1. Bi3In2Ca2 [C2/m]: PET-OMAD-S (machine-learned potential) (remark: doubtful: it relaxed to a cell whose proportions differ from the given one's by over 8%) bulk modulus B 30 GPa
2. Cd2BaCs2Te4 [C2/m]: PET-OMat-S (machine-learned potential) bulk modulus B 14 GPa
3. Al2Y4O [I4/mmm]: PBEsol bulk modulus B 72 GPa
4. RuTiBa2O6 [Fm-3m]: PBEsol bulk modulus B 185 GPa
5. In2Te5 [Cmc2_1]: PET-OMAD-S+D3(BJ) (machine-learned potential) bulk modulus B 31 GPa
6. MnScGe [I4/mmm]: PET-OMat-S (machine-learned potential) bulk modulus B 94 GPa
7. CdBeSe2 [Pmc2_1]: PBEsol bulk modulus B 63 GPa
8. CoPTe [Pmn2_1]: PET-OMat-S (machine-learned potential) bulk modulus B 121 GPa
9. PbSnGe6Se6Te2 [Pm]: MACE-MPA-0 (machine-learned potential) bulk modulus B 29 GPa
10. Pd3NiSi4 [I4mm]: PBEsol bulk modulus B 177 GPa
11. AgV2O6 [P-1]: SevenNet-0 (machine-learned potential) bulk modulus B 26 GPa
12. Li2B2Se3S [C2]: PBEsol bulk modulus B 61 GPa
13. Ta4W2Mo3 [P-3m1]: PBEsol bulk modulus B 257 GPa
14. Fe3Mg2P [R-3m]: PET-OMat-S (machine-learned potential) (remark: not the ground state) bulk modulus B 97 GPa
15. CdZr3 [Fmmm]: r2SCAN bulk modulus B 96 GPa
16. Ni2PtFe2Mn [Pm]: r2SCAN bulk modulus B 137 GPa
17. SnFe5 [P-3m1]: PBEsol bulk modulus B 170 GPa
18. Pd2SrAs3P [Imm2]: r2SCAN bulk modulus B 81 GPa
19. Zn2Ni5As [I4/mmm]: PET-OMat-S (machine-learned potential) bulk modulus B 162 GPa
20. Al8P5Bi2As [Pm]: MACE-MPA-0 (machine-learned potential) bulk modulus B 76 GPa
21. Sc3Lu3Se4S4 [P-1]: MACE-MPA-0 (machine-learned potential) bulk modulus B 51 GPa
22. TiScSi [P4/nmm]: PBEsol bulk modulus B 109 GPa
23. WLa2N4 [Fddd]: PBEsol bulk modulus B 121 GPa
24. CuAl2-type NiTa2: PBEsol bulk modulus B 234 GPa
25. Ru16SiGe [C2/m]: MACE-MPA-0 (machine-learned potential) bulk modulus B 260 GPa
26. AsPTe3 [C2/m]: rVV10 bulk modulus B 38 GPa
27. NbZnF6 [R-3]: PBEsol bulk modulus B 18 GPa
28. Rh4IrV [Cmmm]: PBEsol bulk modulus B 300 GPa
29. Pd3Pt4Ru [I4/mmm]: PBEsol bulk modulus B 262 GPa
30. Al3Rh2Fe [P4/mmm]: SevenNet-0 (machine-learned potential) bulk modulus B 156 GPa
31. Pb3ZnLa5 [P6_3/mcm]: HSE06 bulk modulus B 50 GPa
32. SnZr2 [I4/mcm]: PBEsol bulk modulus B 112 GPa